{"compound": "a-In–Ga–Zn–O with cation ratio In:Ga:Zn = 2:1:1", "system": "H atom (neighbours In at 1.92 Å (which has 5 O), Zn at 1.92 Å (4 O); nearest O at 2.45 and 2.80 Å) at an O vacancy holding one H (charge +1; as H on metal; the missing O was bonded to 3 In and 1 Zn; nearest metals In at 2.0 Å, Zn at 2.0 Å, In at 2.3 Å, In at 2.4 Å and Ga at 3.2 Å)", "method": "r²SCAN", "remark": "such values missed their lab check, which had only other elements; a learned potential made the glass", "quadrupole coupling C_Q of ²H [MHz]": 0.043, "field-gradient asymmetry η": 0.18}